formula, symmetry, method, remark, elastic constant C11 [GPa], elastic constant C12 [GPa], elastic constant C13 [GPa], elastic constant C33 [GPa], elastic constant C44 [GPa]
rhombohedral Rb2YGaBr6, "R-3, no. 148", HSE06, doubtful: the cell is unstable against strain in DFT, 22.99, 14.22, 9.56, 15.37, 1.50